Sc2MgIr2 (Immm) / DFT (r2SCAN) / C11 174 GPa / C12 107 GPa / C13 90.3 GPa / C22 270 GPa / C23 72.8 GPa / C33 184 GPa